Nb5AlSn2(101) surface (No. 140), film thickness 11.6 Å by HSE06 hybrid DFT => WF 4.06 eV
LiFeN(100) surface (No. 31), film thickness 4.3 Å by N12 (remark: doubtful: it includes the strain energy of another functional's geometry) => surface energy per unit area 1.79 J m-2
In3Se4 (R-3m), Ni substituting for In (3-fold site), 1 in 12 by HSE12 => maximum spin magnetic moment on a single atom 1.573 μB
YRhZn (No. 157), neutral antisite rhodium on the yttrium sublattice (RhY), 27-atom supercell, referenced to the pure elements by HSE06 hybrid DFT (remark: doubtful: it includes the strain energy of another functional's geometry) => defect formation energy 2.35 eV
Ba2SnTiO6 (No. 225) by PBE0-1/3 => calculated maximum bandgap in the neighbourhood of the Fermi energy 6.222 eV, calculated energy gap between occupied and unoccupied states 6.222 eV
TiMoSe2Te2 (P3m1), I substituting for Te (next to 3 Mo), 25% I by r2SCAN+rVV10 => lattice parameter a 3.524 Å, c 13.48 Å, average of the 3 shortest interatomic distances from the doping site 2.828 Å, relative change in mean atomic volume 0.371 %
V6FeIr (No. 200) by r2SCAN meta-GGA => N(E) within ~0.4 eV of E_F 0.712 states/eV per atom, G_VRH 120.4 GPa, VRH Young's modulus 310.2 GPa, elastic stiffness c11 464.1 GPa, elastic stiffness c12 133.8 GPa, elastic stiffness c44 97.31 GPa
LaZrNbN3(100) surface (No. 11), film thickness 11.2 Å by r2SCAN meta-GGA => N(E) within ~0.2 eV of E_F 0.384 states/eV per atom
ScPd4CuGa2 (No. 123), neutral antisite palladium on the scandium sublattice (PdSc), 32-atom supercell, referenced to the pure elements by r2SCAN meta-GGA => defect formation energy 1.38 eV
Ba2ZrSnO6 (No. 225), phosphorus-for-oxygen substitution (PO), site fraction 1/24 by r2SCAN meta-GGA => substitution energy E_sub 7.98 eV
FeRh4Ni (No. 6) by MACE-MPA-0 (machine-learned potential) => atomic volume 13.5 Å^3/atom
TiPd3Zn2 (P4/mmm) by BEEF-vdW (remark: doubtful: it includes the strain energy of another functional's geometry) => E_f -0.52 eV per atom
Al3Ga3S6TeSe2 (No. 8) by WC => calculated electronic band gap 0.50 eV
cubic antiperovskite Ca3GeO, tungsten-for-calcium substitution (WCa), site fraction 1/24 by DFT-LDA (remark: doubtful: it includes the strain energy of another functional's geometry) => substitution energy E_sub 5.40 eV
NbWRu2O8 (No. 47), neutral vacant ruthenium site (VRu) (site 2 of 2), 36-atom simulation cell by GGA-PBEsol => N(E) within ~0.4 eV of E_F 0.599 states/eV per atom
La4GeAs2 (I-42d), Cu substituting for Ge, 1 in 4 by DFT-LDA (remark: doubtful: it includes the strain energy of another functional's geometry) => substitution energy E_sub 2.09 eV
TiCrAl4Ga2 (No. 123) by GGA-PBEsol (remark: doubtful) => alloy formation enthalpy from the P4/mmm parent compounds TiCrAl6 and TiCrGa6 -14.46 meV/atom
MgTi2Pt2 (No. 127), neutral interstitial carbon (C_i), 30-atom simulation cell by HSE06 hybrid DFT => N(E) within ~0.4 eV of E_F 0.372 states/eV per atom
MgY2Rh3 (No. 164), iridium-for-rhodium substitution (IrRh) (next to 4 Mg and 4 Y), site fraction 1/18 by r2SCAN meta-GGA => lattice parameter a 4.692 Å, c 11.50 Å, average of the 8 shortest interatomic distances from the doping site 2.837 Å, relative change in mean atomic volume 0.025 %
Y3Fe4Si4 (No. 121), titanium-for-yttrium substitution (TiY), site fraction 1/9 by GGA-PBEsol => N(E) within ~0.4 eV of E_F 0.843 states/eV per atom
MgSnIn4Se8 (No. 160), neutral vacant indium site (VIn) (6-fold site), 28-atom simulation cell by r2SCAN meta-GGA => N(E) within ~0.4 eV of E_F 0.136 states/eV per atom
La3RuTe2 (No. 139), potassium-for-lanthanum substitution (KLa) (6-fold site), site fraction 1/15 by r2SCAN meta-GGA => average of the 6 shortest interatomic distances from the doping site 3.730 Å, relative change in mean atomic volume 0.826 %
CuSiF6 (cupric hexafluorosilicate) (No. 2), neutral interstitial fluorine (F_i), 32-atom supercell, referenced to the pure elements by r2SCAN+D4 => defect formation energy 1.52 eV
Ni3CuAl4 (No. 229), neutral antisite copper on the aluminum sublattice (CuAl), 32-atom supercell, referenced to the pure elements by r2SCAN+rVV10 => defect formation energy 0.97 eV
Mg2NiBr6 (No. 12), isolated sheet, 1-layer-thick film by HSE06+D3 => mean NN distance 2.612 Å, thickness between the outermost atoms 3.026 Å, lattice parameter a 3.775 Å, b-axis length 19.63 Å
ordered W0.25Mo0.75P1.5As0.5 (No. 8), neutral antisite arsenic on the molybdenum sublattice (AsMo) (site 3 of 3), 36-atom supercell, referenced to the pure elements by r2SCAN meta-GGA => defect formation energy 4.08 eV
MnNi2Al3, film, in (110) orientation,, ≈8 Å thick, Al → In substitution at the outermost Al sites by TM => WF 4.20 eV
Na2IrF6 (disodium hexafluoroiridate) (No. 162), neutral vacant fluorine site (VF), 27-atom simulation cell by r2SCAN+D3(BJ)-ATM => total spin moment per cell 2 μB, maximum spin magnetic moment on a single atom 0.558 μB
Hf2Co3Si4 (No. 14) by MACE-MPA-0 (machine-learned potential) => bulk modulus K 186 GPa
Hf3Se2 (No. 139), isolated sheet, thickness of 2 layers by rVV10 => N(E) within ~0.2 eV of E_F 0.319 states/eV per atom
Rh4InSe8 (No. 216) by HSE06 hybrid DFT => calculated electronic band gap 0.00 eV
ordered Nb2In0.5Ga0.5C (No. 187) by r2SCAN+SOC => N(E) within ~0.4 eV of E_F 0.402 states/eV per atom